Calculated properties

Formula, Space group, Case, Functional, Result
ZrNiSi2(100) slab, No. 31, film thickness 9.7 Å, PBEsol, workfunction 4.1 eV
LiCuClBr(11-20) slab, No. 156, film thickness 5.8 Å, r²SCAN, E_vac − E_CBM 2.6 eV
InAlAsSb(110) slab, No. 17, film thickness 8.8 Å, PET-OMat-S (machine-learned potential), surface formation energy 0.4 J/m²
CdZn5S6, No. 156, "neutral Li interstitial, 36-atom supercell, elemental reference states", PBE, formation energy E_f 0.6 eV